DFT results

| Compound | System | Theory | Remark | Em of the whole wall for one step, with O retained in its cation tetrahedron [mJ/m²] |
|---|---|---|---|---|
| the 180° domain wall on (010) in polar orthorhombic (Pca21) Hf0.5Zr0.5O2 | with the tetragonal pattern kept and the polar layers in register, cations ordered in planes that alternate along c | LDA on r²SCAN+rVV10 geometries | not checked against measurements; may be far too low, as this method favours a form midway through the step | 23.6 |